Simulation summary

Crystal	Space group	Theory	Real part of the dielectric constant at a wavelength of 633 nm	Imaginary permittivity ε″ at 633 nm
CaYNi₂In₄	Amm2	DFT (r2SCAN)	-0.38	20
La₃In	P6₃/mmc	DFT (r2SCAN)	-9.2	25
HfPdSn	P6₃mc	DFT (r2SCAN)	13	23
Y₅In₂Si₂	Cmce	DFT (r2SCAN)	0.08	15
K₂CuCoF₆	P4/mmm	r²SCAN+U	2.1	0.07
Nb3C2	Fddd	DFT (r2SCAN)	5.3	23
AgAu₃Zn	P1̄	DFT (r2SCAN)	-17	5.3
ZrCoNiGa	F4̄3m	DFT (r2SCAN)	9.2	35
La2RhPtP2	P-6m2	DFT (r2SCAN)	1.6	9.6
Ag2Ga8Al	C2/m	DFT (r2SCAN)	-18	35
rocksalt lanthanum bismuthide	-	r²SCAN+rVV10	10	9.6
Au₂Zn	Immm	DFT (r2SCAN)	-17	8.5
ordered Hf₃In₀.₅Ga₀.₅	P4/mmm	DFT (r2SCAN)	-8.2	27
Zr₂TiNi₄P₄	Pm	DFT (r2SCAN)	5.7	20
LaCu₃Al₅	Cmcm	DFT (r2SCAN)	-4.7	28
In₈GaSn₂	Immm	DFT (r2SCAN)	-40	23
Mg6PtBi2	P-62m	DFT (r2SCAN)	10	23
Y₅Rh₂Ir	Pbam	DFT (r2SCAN)	1.1	15
CoNiIrGa	F-43m	DFT (r2SCAN)	-10	20
Ca3Au4Zn7	C2/m	DFT (r2SCAN)	-16	15
Fe₃Co	Cmcm	DFT (r2SCAN)	-1.4	20
Li₂AuSn₂	I4₁/amd	DFT (r2SCAN)	0.72	7.4
ScZrNiCu	Amm2	DFT (r2SCAN)	-4.4	18
La₂Ag₃GaAl₄	P4̄m2	DFT (r2SCAN)	-1.9	21